According to PET-OMat-S (machine-learned potential), silver indium disulfide in Pmn2_1, no. 31 has a formation energy per atom of -0.4 eV/atom.
According to r²SCAN+rVV10, the (010) surface of HfNbCoSi2 in C2/m (7.6 Å film) has a N(E) within ~0.2 eV of E_F of 0.713 states/eV per atom.
At the HSE06 level, a neutral V_{As} center (site 3 of 3) in In5Ga2P4As3 in Cm, no. 8 (42-atom supercell) (remark: doubtful) shows a total spin magnetic moment of the cell of 0.500 μB and a maximum local spin moment of 0.077 μB.
According to HSE06, Nb2IrCo3(10-10) surface in P6_3/mmc, no. 194 (film 4.1 angstroms in thickness) has a N(E) within ~0.2 eV of E_F of 0.666 states/eV per atom.
At the r²SCAN+SOC level, CePdSb in P6_3/mmc, no. 194 shows a N(E) within ~0.2 eV of E_F of 0.312 states/eV per atom, a maximum local spin moment of 0.967 μB and a highest atom-resolved orbital moment m_L in absolute value of 0.190 μB. As measured, CePdSb (phase not stated) has an ordered moment of 0.9 μB (for Ce, low temperature).
According to PBEsol, a neutral N vacancy (site 2 of 3) in ZrNb2N3 in P-6m2 (48-atom cell, from the pure elements) has a ΔE_f of 3.1 eV.
According to r²SCAN+SOC, the (010) surface of WSb2S in C2/m (4.8 Å film) has an electron affinity χ of 3.8 eV.
At the SOGGA level, NbVW2Ti4C8 in C2/m shows a N(E) within ~0.4 eV of E_F of 0.370 states/eV per atom.
At the MACE-MPA-0 (machine-learned potential) level, Ge substituting for C (next to 3 Cr and 3 Ti) in TiCr3C2Si2 in P3m1 (1 in 8) shows an energy of substitution of 3.3 eV.
According to r²SCAN, AgHg2GaSe4 in Ama2, no. 40 has a mass per unit volume of 6.823 g/cm³, a nearest-neighbor distance averaged over all atoms of 2.501 angstrom, a cell parameter a of 8.481 angstrom, a lattice parameter b of 8.506 angstrom, a c-axis lattice parameter of 12.07 angstrom and an avg. distance from Ga to its 4 NNs of 2.432 angstrom.
At the r²SCAN level, K2Ag2GeSe4(0 1 0) surface in Fddd, no. 70 (film 10.2 angstroms in thickness) shows an ionisation energy of 5.3 eV.
At the PBEsol+U level, Zn13AgTi14O42 in R3, no. 146 shows a maximum local spin moment of 0.385 μB.
According to r²SCAN+D3(BJ), Hf2VS2Se4 in Cm has a N(E) within ~0.2 eV of E_F of 0.360 states/eV per atom, a spin polarization near the Fermi level of 65.86 % and a maximum local spin moment of 1.418 μB.
At the HSE06 level, a S_{O} center (next to 2 Zr) in Ruddlesden-Popper Ba2ZrO4 (sublattice concentration 1/20) shows a c-axis lattice parameter of 13.40 angstrom, a mean distance between the dopant and its 2 nearest neighbours of 2.478 angstrom and a volumetric strain based on volume per atom of 4.265 %.
At the PBEsol level, the (100) surface of Ba2AgSbO6 in I4/m (11.2 Å film) shows an electron affinity χ of 5.4 eV.
According to LDA, SnTe3(1 1 0) surface in P4/nmm, no. 129 (film 9.3 angstroms in thickness) has a calculated VBM–CBM gap of 0.0 eV.
According to optB88-vdW, a neutral Hf interstitial in HfAs in R3m (28-atom cell) has a N(E) within ~0.4 eV of E_F of 0.429 states/eV per atom.
At the HSE06 level, Hg4ZnSe4Te(1 0 0) surface in Imm2, no. 44 (film 8.6 angstroms in thickness) shows an ionisation energy of 5.8 eV.
At the PBEsol level, a Ru_{W} center in scheelite-type barium tungsten oxide (10% Ru substitution) shows a total spin magnetic moment of the cell of 2 μB and a maximum local spin moment of 0.863 μB.
At the LDA level, NaLi2MoO3F3 in R3, no. 146 shows a directionally averaged hole effective mass (harmonic mean) of 3.594 m₀, a G_VRH of 35.66 GPa, a Hill-averaged Young's modulus of 90.46 GPa, a C11 of 116.8 GPa, a C12 of 42.52 GPa and a C13 of 37.91 GPa.
At the PBEsol level, AlB2-type terbium diboride(10-11) surface (film 9.0 angstroms in thickness) shows a nearest-neighbor distance averaged over all atoms of 2.041 angstrom, an extent of the slab's atomic coordinates along the surface normal of 6.962 angstrom and a shortest interatomic distance of 1.756 angstrom.
At the SevenNet-l3i5 (machine-learned potential) level, Au3Sn4 in C2/m, no. 12 shows a formation energy per atom of -0.2 eV/atom.
At the r²SCAN level, BaCuCrTe3(0 1 0) surface in P2_1/m, no. 11 (film 4.2 angstroms in thickness) shows a net spin moment of 0.5 Bohr magnetons per atom.
According to HSE06, AuCu5(10-10) surface in P-62m, no. 189 (film 3.9 angstroms in thickness) (remark: doubtful) has a N(E) within ~0.2 eV of E_F of 0.270 states/eV per atom.